At the r2SCAN level, KNdW2O8 [C2/m, no. 12] shows a r2SCAN high-frequency relative permittivity of 3.86.

According to r2SCAN, spinel ZnIn2O4 [Fd-3m, no. 227] has a r2SCAN high-frequency relative permittivity of 4.20.

At the r2SCAN level, Rb2ZnGeTe4 [I-42m, no. 121] shows a r2SCAN high-frequency relative permittivity of 6.76.

According to r2SCAN, AgCd2InS4 [Cm, no. 8] has a r2SCAN high-frequency relative permittivity of 6.15.